Task: estimate the DFT (LDA) result for a 2D slab of Ta$_2$PdS$_5$Se (Cm, No. 8) (2 monolayers).
Answer: cleavage energy E$_{cl}$ 0.37 J m⁻²

Q: What does GFN1-xTB (tight binding) give for ordered In$_{0.75}$Ga$_{0.25}$P (Cm, No. 8)?
A: The volume is 25.3 A^3/atom.

Q: What does DFT-r2SCAN give for a (110) film of CoFe (about 12 Å thick, with Ru for the outermost Fe)?
A: The total magnetic moment per atom is 2.23 μ_B/atom.

Q: What does PET-OMAD-S (machine-learned potential) give for RhRu$_3$ (Pm$\bar{3}$m, No. 221)?
A: The volume is 13.4 A^3/atom.

Q: What does HSEsol give for a 2D slab of ordered W$_{0.5}$Mo$_{0.5}$Te$_2$ (Cm, No. 8) (2 monolayers)?
A: The computed direct gap E$_g$,dir is 1.385 eV.

Q: What does DFT-r2SCAN give for PtCo$_3$GeSi$_3$ (R3, No. 146) (remark: doubtful: it includes the strain energy of another functional's geometry)?
A: The formation energy is -0.29 eV/atom.

Q: What does DFT (LDA) give for the (0001) Mo$_2$W surface (P$\bar{3}$m1, No. 164) (t$_{film}$ = 10.9 Å)?
A: The work function is 4.29 eV.

Q: What does r2SCAN+D3(BJ) give for Sb8Se5S7 (Pm) (remark: doubtful: it includes the strain energy of another functional's geometry)?
A: The mixing enthalpy with respect to Pnma Sb$_2$Se$_3$ and Pnma Sb$_2$S$_3$ is 2.551 meV atom⁻¹.

Q: What does HSE06@PBE give for a (11$\bar{2}$0)-oriented slab of BiKS$_2$ (thickness ≈ 10 Å, Rb substituted for the outermost K)?
A: The electron affinity is 2.71 eV.

Q: What does DFT-PBE give for the tetragonal Cd1 Cu2 S4 Ti1(100) surface (I-42m, #121) (film 10.9 angstroms in thickness)?
A: The computed E$_{gap}$ is 0.76 eV.

Q: What does DFT-PBE give for a neutral aluminum vacancy defect in Al$_2$Ti$_4$CN (P$\bar{3}$m1, No. 164) (32-atom host supercell)?
A: The mean outward relaxation of the nearest neighbours around the defect is -0.001 Å and the maximum host-atom displacement is 0.038 Å.

Q: What does HSE06@PBE give for the (11$\bar{2}$0) Al$_2$InSb$_3$ surface (P3m1, No. 156) (t$_{film}$ = 4.5 Å)?
A: The electron affinity is 3.46 eV.

Task: estimate the DFT-r2SCAN result for a substitutional bismuth impurity at the silicon site (site 4 of 4) in PdTi$_3$Si$_4$ (Pm, No. 6) (25% Bi doping).
Answer: mean density of states in a window of roughly ±0.4 eV centred on E$_F$ 0.534 states/eV per atom

Task: estimate the DFT-r2SCAN result for the (100) surface of Cd2SeTe (P4/nmm) (8.3 Å film).
Answer: computed direct gap E$_g$,dir 1.327 eV

Measurements on TaC (Fm-3m) find a = 4.43 Å (fcc, pyrolytic deposit).
Task: estimate the DFT-r2SCAN result for cubic TaC.
Answer: a 4.468 Å

Task: estimate the DFT-HSE06 result for the (0 1 0) RuAs$_4$ surface (P2$_1$/c, No. 14) (t$_{film}$ = 10.2 Å) (remark: doubtful: the step to a band edge, which was taken from another method's bands, may not hold here).
Answer: computed E$_{gap}$ 0.79 eV

Task: estimate the DFT-PBEsol result for a neutral C-on-Ge antisite (site 1 of 2) in Si3CGe2 (P3m1) (24-atom cell, from the pure elements).
Answer: energy of formation 0.37 eV

Q: What does HSE06@PBE give for ordered MgGe$_{0.5}$Si$_{0.5}$N$_2$ (Pc, No. 7)?
A: The computed widest band gap in the vicinity of the Fermi level is 4.575 eV and the computed gap between the highest occupied and lowest unoccupied levels is 4.575 eV.

In the lab, WN (phase not stated) shows a work function of 5 eV (capacitor top electrode material).
Q: What does DFT-PBEsol give for the (11$\bar{2}$0) delta-WN surface (t$_{film}$ = 10.0 Å)?
A: The work function is 4.53 eV.

When SiO2 (amorphous) is measured, the electron affinity is 0.9 eV (300 K, approximate).
Q: What does PW91 give for the (10$\bar{1}$0) surface of quartz (SiO$_2$) (P3$_1$21, No. 152) (t$_{film}$ = 5.7 Å)?
A: The electron affinity is 5.15 eV.

Task: estimate the DFT-PBE result for Hg$_5$Zn$_4$S$_3$Te$_6$ (P1, No. 1).
Answer: formation energy -0.31 eV/atom

Task: estimate the DFT-r2SCAN result for AlSc$_2$BP$_4$ (Cm, No. 8).
Answer: elastic Debye temperature θ$_D$ 369.9 K

Q: What does DFT-PBE give for a neutral chlorine vacancy defect in ScCsCl$_3$ (P6$_3$/mmc, No. 194) (30-atom host supercell, chemical potentials taken from the elemental phases)?
A: The energy of formation is 4.10 eV.

Task: estimate the DFT (LDA) result for Pb8Se3STe4 (I4/mmm) (remark: doubtful: it includes the strain energy of another functional's geometry).
Answer: formation energy -0.45 eV/atom